DFT results

1. As2 Ba2 Mn3 O2 in I4/mmm, no. 139: r2SCAN magnetic moment 0.00 μB/atom
2. Hf3Ti2Rh3 in P63/mcm: r2SCAN (remark: the magnetic order is undecided) magnetic moment 0.15 μB/atom